First-principles data

* NaAlO2 [Fd-3m], gap: own, wavelength: 800, thickness: 500: r²SCAN with independent particles and r²SCAN's gap, at 800 nm refractive index at 800 nm (for photon energies below the direct gap) 1.60, Δn at 800 nm (for hν < direct E$_g$) 0.000